{"formula": "A15 V3Ge", "sg": "Pm-3n", "case": "Sn substituting for Ge, 1 in 8", "xc": "MACE-MPA-0 (machine-learned potential)", "substitution energy [eV]": 1.19}
{"formula": "calcium tantalum arsenide CaTaAs2", "sg": "No. 166", "case": "Si(As) center, 1 in 14", "xc": "HSE06", "remark": "doubtful: it includes the strain energy of another functional's geometry", "substitution energy [eV]": 1.30}